compound  case  theory  remark  thermochemical threshold E_th(0 K) [eV]
Rh(OH)⁺ formation from gas-phase RhF(OH) (e⁻ + RhF(OH) → Rh(OH)⁺ + F + 2e⁻)  -  r2SCAN-D4//ωB97X-D3(BJ)  not checked against measurements; a ground state's spin is unsure  12.77
ZrCl4⁻ formation from gaseous ZrCl4(OH2) by electron-induced dipolar dissociation with loss of H2O⁺  -  ωB97M-V//ωB97X-D3(BJ)  not checked against measurements  11.43
dissociative electron capture by gaseous MoSCl2 to give MoCl2 + S⁻  -  r2SCAN-D4//ωB97X-D3(BJ)  not checked against measurements  2.65
gas-phase dissociative electron attachment e⁻ + SnH3(NHtBu) → SnH2(NHtBu)⁻ + H  -  ωB97M-V//ωB97X-D3(BJ)  not checked against measurements  1.19
the gas-phase dissociative ionization e⁻ + AlCl2(NEt2) → AlCl2⁺ + NEt2 + 2 e⁻  -  B2GP-PLYP-D3(BJ)//ωB97X-D3(BJ)  not checked against measurements  11.80
dissociative attachment process e + ICl2 → Cl + ICl⁻ in the gas phase  -  CCSD(T)//ωB97X-D3(BJ)  not checked against measurements  -1.60
MoF2Cl2⁺ formation from gas-phase MoF3Cl2 (e⁻ + MoF3Cl2 → MoF2Cl2⁺ + F + 2e⁻)  -  B2GP-PLYP-D3(BJ)//ωB97X-D3(BJ)  not checked against measurements  12.66
the gas-phase dissociative ionization e⁻ + GaMe(NH2)2 → GaMe(NH2) + NH2⁺ + 2 e⁻  -  ωB97M-V//ωB97X-D3(BJ)  not checked against measurements  14.99
gas-phase dissociative electron attachment e⁻ + Sn(OH)(OiPr) → Sn(OiPr) + OH⁻  -  r2SCAN-D4//ωB97X-D3(BJ)  not checked against measurements  2.42
O⁻ + Y channel in DEA to gaseous YO  -  CCSD(T)//ωB97X-D3(BJ)  not checked against measurements; an atom's spin-orbit lowering may be too small  5.76
gas-phase dissociative ionization e⁻ + Si(NH2)(OMe)3 → Si(OMe)3⁺ + NH2 + 2 e⁻  -  PBE0-D3(BJ)//ωB97X-D3(BJ)  not checked against measurements  10.90
the gas-phase dissociative ionization e⁻ + NbOBr2 → NbOBr + Br⁺ + 2 e⁻  -  B2GP-PLYP-D3(BJ)//ωB97X-D3(BJ)  not checked against measurements  15.95
gas-phase dissociative electron attachment e⁻ + TiCl4(NMe3) → TiCl3(NMe3) + Cl⁻  -  B2GP-PLYP-D3(BJ)//ωB97X-D3(BJ)  not checked against measurements  -0.32
gas-phase dissociative ionization e⁻ + BMe3(NCMe) → BMe3⁺ + MeCN + 2 e⁻  NCMe: acetonitrile  ωB97M-V//ωB97X-D3(BJ)  not checked against measurements  9.88
the gas-phase dissociative ionization e⁻ + InClBr2 → InClBr + Br⁺ + 2 e⁻  -  ωB97M-V//ωB97X-D3(BJ)  not checked against measurements  14.82
gas-phase dissociative ionization e⁻ + GeMeCl2 → GeCl2⁺ + CH3 + 2 e⁻  -  r2SCAN-D4//ωB97X-D3(BJ)  not checked against measurements  11.23
electron-induced loss of a singly charged hydrogen cation from gas-phase MoHF leaving neutral MoF and 2 free electrons  -  ωB97M-V//ωB97X-D3(BJ)  not checked against measurements  16.05
gas-phase dissociative electron attachment e⁻ + MoCp(NH2)2 → MoCp(NH2)⁻ + NH2  -  PBE0-D3(BJ)//ωB97X-D3(BJ)  not checked against measurements; a ground state's spin is unsure  2.87
electron-induced loss of a singly charged fluorine cation from gas-phase BF3 leaving neutral BF2 and 2 free electrons  -  ωB97M-V//ωB97X-D3(BJ)  not checked against measurements  24.77
gas-phase dissociative electron attachment e⁻ + AlH(iPr) → AlH + iPr⁻  -  PBE0-D3(BJ)//ωB97X-D3(BJ)  not checked against measurements  1.99
polar dissociation of an isolated SiH3Cl molecule to SiH2Cl⁺ and H⁻ by electron impact  -  B2GP-PLYP-D3(BJ)//ωB97X-D3(BJ)  not checked against measurements  11.12
dissociative electron capture by gaseous InH2F to give InH2 + F⁻  -  CCSD(T)//ωB97X-D3(BJ)  not checked against measurements  1.79
gas-phase dissociative ionization e⁻ + Zn(allyl)Me → Zn(allyl) + CH3⁺ + 2 e⁻  -  CCSD(T)//ωB97X-D3(BJ)  not checked against measurements  12.93
gas-phase ion-pair formation e⁻ + GeH(OMe)3 → GeH(OMe)2⁻ + OCH3⁺ (rearranged) + e⁻  -  ωB97M-V//ωB97X-D3(BJ)  not checked against measurements  8.84
gas-phase ion-pair formation e⁻ + MoMe(CO)2 → MoMe(CO)⁻ + CO⁺ + e⁻  -  PBE0-D3(BJ)//ωB97X-D3(BJ)  not checked against measurements; a ground state's spin is unsure  14.90
dissociative electron capture by gaseous CH3CHF to give CH3CF + H⁻  parent molecule: 1-fluoroethyl radical  ωB97M-V//ωB97X-D3(BJ)  not checked against measurements  2.90
electron-induced loss of a singly charged hydrogen cation from gas-phase TiHCl leaving neutral TiCl and 2 free electrons  -  PBE0-D3(BJ)//ωB97X-D3(BJ)  not checked against measurements  16.28
reaction Bi(NH2)(g) + e⁻ → Bi⁻(g) + NH2(g)  -  B2GP-PLYP-D3(BJ)//ωB97X-D3(BJ)  not checked against measurements  0.98
polar dissociation of an isolated GeCl(OH)2 molecule to Ge(OH)2⁺ and Cl⁻ by electron impact  -  PBE0-D3(BJ)//ωB97X-D3(BJ)  not checked against measurements  8.03
reaction CH2FCH2(g) + e⁻ → CH2F(g) + CH2⁻(g)  parent molecule: 2-fluoroethyl radical  PBE0-D3(BJ)//ωB97X-D3(BJ)  not checked against measurements  3.70
gas-phase dissociative electron attachment e⁻ + RhMeF → RhF + CH3⁻  -  ωB97M-V//ωB97X-D3(BJ)  not checked against measurements  2.04
gas-phase dissociative ionization e⁻ + AlH2(OSiMe3) → AlH(OSiMe3) + H⁺ + 2 e⁻  -  r2SCAN-D4//ωB97X-D3(BJ)  not checked against measurements  17.00